Computed values

formula & symmetry & case & functional & remark & calculated smallest direct gap [eV] \\
\hline
(110) AgBiSF$_{2}$ surface & Cmcm & 11.0 Å film & DFT (PBEsol) & doubtful: the cells may differ in a second way, such as a distortion that only some of them made, so their differences needn't come from the stated change & 2.548 \\
KTlCu$_{2}$Cl$_{4}$ & I222 & - & HSE06 hybrid DFT & - & 4.124 \\
(100) Rb$_{2}$AsOF$_{5}$ surface & I4mm & 11.8 Å film & HSE06 hybrid DFT & - & 5.400 \\
ordered Sn$_{0.6}$Ge$_{0.4}$SSe & Cm & nanosheet, 2 layers & HSE06+D3(BJ) & - & 0.942 \\
(11$\bar{2}$0) RbTlZn$_{2}$Sb$_{2}$ surface & P$\bar{3}$m1 & 9.0 Å film & DFT (PBEsol) & - & 0.590 \\
Ba3IrC3N3 & P63/m & (0001) surface, 5.7 Å film & HSE06 hybrid DFT & - & 0.986 \\
(100) ordered In$_{0.6}$Al$_{0.4}$P$_{0.2}$As$_{0.8}$ surface & Imm2 & 4.1 Å film & DFT (PBEsol) & - & 1.729 \\
Li2PbO3 & C2/c & (010) surface, 4.6 Å film & DFT (PBEsol) & - & 1.110 \\
(110) TiSnS$_{3}$Se surface & Imm2 & 15.1 Å film & mBEEF & - & 0.820 \\
(010) Y$_{2}$ScIn$_{3}$Se$_{6}$ surface & C2/m & 12.0 Å film & r2SCAN meta-GGA & - & 1.290 \\
In$_{2}$TeMoO$_{8}$ & Cmmm & - & HSE06 hybrid DFT & doubtful: the cell's symmetry or starting geometry may have kept it from a lower structure & 0.958 \\
LaBrI$_{2}$ & Cmcm & - & HSE06+D3 & - & 3.444 \\
(110) ZrSnO$_{4}$ surface & C2/c & 9.2 Å film & HISS & - & 5.279 \\
MgZn2S2Te & Imm2 & (010) surface, 10.2 Å film & HSE06 hybrid DFT & - & 2.131 \\
Ga$_{3}$PAs$_{2}$ & Cmc2$_{1}$ & - & HSE12 & - & 1.810 \\
CdZnTe2 & Pmc21 & (110) surface, 7.7 Å film & HSE12 & - & 2.626 \\
(001) NaGaAs surface & C2/m & 7.1 Å film & LAK & - & 1.249 \\
(110) Cs$_{2}$KInCl$_{6}$ surface & Fm$\bar{3}$m & 7.7 Å film & HSEsol+SOC & - & 4.890 \\
RaSnF6 & R-3, No. 148 & (11-20) face, 11.3-Å-thick slab & HSE06 hybrid DFT & - & 7.458 \\
SnZrO$_{3}$ & R$\bar{3}$ & nanosheet, 2 layers & GW (G0W0@r²SCAN) & - & 5.146 \\
RbLi2SbBr6 & R-3 & (11-20) surface, 10.3 Å film & EV93 & - & 2.752 \\
(11$\bar{2}$0) BaBePH surface & P3m1 & 17.9 Å film & HSE06 hybrid DFT & - & 2.430 \\
B7N4P3 & Cm & - & HSE06+D3 & - & 1.494 \\
BaSrNCl & R3m & (11-20) surface, 11.8 Å film & HSE06 hybrid DFT & - & 1.694 \\